DFT results

| formula | space group | system | method | remark | total magnetization of the cell [μB] | max. atomic spin moment ms [μB] |
|---|---|---|---|---|---|---|
| Ba2Lu2O5 | Ima2 | neutral Ba vacancy, 36-atom cell | r²SCAN+D3(BJ) | doubtful | 0.318 | 0.146 |
| famatinite-type InGa₃P₄ | I-42m | neutral point defect V_In, calculated in a cell of 32 atoms | GGA-PBEsol | doubtful | 0.162 | 0.014 |